DFT results

r2SCAN gives La substituting for Nb in Nb3 Se4 in P6$_{3}$/m, #176 (1-in-12 replacement) a cell length c of 3.558 Å, an average of the 8 shortest interatomic distances from the doping site of 3.056 Å and a volumetric strain based on volume per atom of 6.420 %.